Calculated properties

HSE gives a Mg-on-Ge substitution (Mg$_\text{Ge}$) (4-fold site) in Al$_{6}$Ge$_{5}$ (#167) (1 in 20) a calculated occupied-unoccupied gap of 0.000 eV.

MS1 predicts that the (112̄0) surface of AuKCl₂ (P6₃/mmc) (9.9 Å film) (remark: doubtful: it includes the strain energy of another functional's geometry) has an E$_{surf}$ of 0.10 J/m^2.